We ran r2SCAN+rVV10 on amorphous (Zr0.79Si0.21)O2 (remark: a learned potential made the glass) and found that its electronic dielectric constant is 4.21 and its static dielectric constant is 19.7.
When amorphous hafnium lanthanum aluminum titanium oxide (Hf0.54La0.24Al0.11Ti0.11O1.825) is calculated with r2SCAN+rVV10 (remark: a learned potential made the glass), the mean Born charge (Al) is 2.99 e, the mean Born charge (Hf) is 4.90 e, the mean Born charge (La) is 4.26 e, the mean Born charge (O) is -2.47 e and the mean Born charge (Ti) is 4.59 e.
We ran r2SCAN+rVV10 on amorphous (Hf0.86Ti0.14)O2 (remark: a learned potential made the glass; this method failed its lab check; its conductivities tend to be low) and found that its Allen-Feldman thermal conductivity at 300 K is 0.874 W/(m K) and its thermal diffusivity at 300 K is 0.335 mm²/s.
When amorphous niobium tungsten lanthanum silicon oxide (Nb0.37W0.36La0.2Si0.07O2.445) is calculated with r2SCAN+rVV10 (remark: a learned potential made the glass), the harmonic heat capacity (500 K) is 0.440 J/(g K) and the harmonic heat capacity (600 K) is 0.457 J/(g K).